Compound & Space group & Functional & Result \\
\hline
Ag3 Pd2 Y1 & P6/mmm, hexagonal & DFT-r2SCAN & average Y Bader charge 1.83 e; average Pd Bader charge -0.62 e; average Ag Bader charge -0.20 e \\
Ca2PdSn & Amm2 & DFT-r2SCAN & spectral position of the reflectivity minimum 510 nm; reflectivity at the bottom of the spectral dip 49 % \\